PH adsorbed on the Al/Cu-terminated (001) surface of η2-CuAl, indexed with b < c < a by RPBE//rev-vdW-DF2 (remark: the same calculation in rev-vdW-DF2 missed its lab check) => formation energy relative to PH₃(g) and H₂(g) -0.73 eV
W on Hf's site near the interface of amorphous HfO2 on monolayer WS2, 2.3 Å into the amorphous HfO2 from interface 1, at a site bonded to 6 O, Fermi level at the VBM of monolayer WS2, against bcc W and hcp Hf by HSE06+D3(BJ) (remark: one site in one model; a hybrid's energy for a metal is a doubtful reference; not checked against measurements) => E_form(q = +1) 3.89 eV, E_form(q = 0) 6.56 eV
adsorbed cyclo[C(CH₃)(SiH)CHCHCHCH] on Si-terminated ZrSi₂(021) (lattice setting c < a < b) by RPBE//rev-vdW-DF2 (remark: the same calculation in rev-vdW-DF2 missed its lab check) => E_form (ref. CH₄(g), SiH₄(g), H₂(g)) 7.42 eV
SiH₂I adsorbed on Si-terminated IrSi(011) (axes b < a < c) with 8.9 Cl per nm² adsorbed beforehand, in-plane cell area 1.57 nm² by r2SCAN+rVV10//rev-vdW-DF2 (remark: the same calculation in rev-vdW-DF2 missed its lab check on clean surfaces) => E_form (ref. SiH₄(g), HI(g), H₂(g)) -2.37 eV
F on O's site in amorphous InGaZnO4 of low density (4.75 g/cm³), at an O site originally bonded to Ga at 1.88 Å, In at 2.10 Å, In at 2.22 Å, Zn at 2.47 Å, Fermi level at the conduction band minimum, against ½F2 and ½O2 by DD-PBE0 (remark: a learned potential made the glass; not checked against measurements; one site in one model; may include the glass's own relaxation; includes a lasting rearrangement of the glass) => E_form, charge state -1 -1.09 eV
substitutional nitrogen (N_O) near the interface in an amorphous HfO₂-on-InGaZn₄O₇ stack, both layers amorphous, 6.5 Å into the amorphous InGaZn4O7 from interface 2, at a site bonded to 1 Ga + 1 In + 2 Zn, Fermi level at the VBM of amorphous InGaZn4O7, against N2 molecules and O2 molecules by r2SCAN (remark: one site in one model; includes a wider rearrangement of the stack; not converged with the cell's size; not checked against measurements) => E_form(q = +2) 3.08 eV, E_form(q = +1) 4.38 eV
substitutional silicon (Si_Ga) near the interface in an amorphous SiO₂-on-InGaZnO₄ stack, both layers amorphous, 6.2 Å into the amorphous InGaZnO4 from interface 2, at a site bonded to 5 O, Fermi level at the VBM of amorphous InGaZnO4, against Si and α-Ga by r2SCAN (remark: one site in one model; not converged with the cell's size; not checked against measurements) => E_form(q = +1) -4.00 eV
atomic H adsorbed on Si-terminated CoSi2(111) precovered with 5.4 N per nm², 1.12 nm² cell by RPBE//rev-vdW-DF2 (remark: the same calculation in rev-vdW-DF2 missed its lab check on clean surfaces; the surface itself rearranges; the layer rearranges into a lower form than its reference; may include a further rebuilding of the surface; the layer is metastable) => energy of formation from H₂(g) -0.12 eV, ΔE_ads relative to the clean surface (positive = weaker adsorption) 0.15 eV